Simulation summary

AlB3N4 (Imm2), at 3 GPa / HSE06@PBE / calculated band gap E$_g$ 3.64 eV
CaO$_6$SbTa (F-43m, cubic) / PBEsol (remark: doubtful) / direction-averaged hole mass m$_h$ (harmonic mean) 1.408 m_0
In$_3$SSe$_2$ (Cm, monoclinic) / LDA / electron band mass 0.07 m_0
Hf2AuAl3 (R-3m), -1.2% biaxial strain in the (11-20) plane / LDA / D(E) averaged from about 0.2 eV below to about 0.2 eV above E$_F$ 0.685 states/eV per atom / elastic strain energy 4.937 meV atom⁻¹ / mean in-plane normal stress in the tension-positive convention -4.032 GPa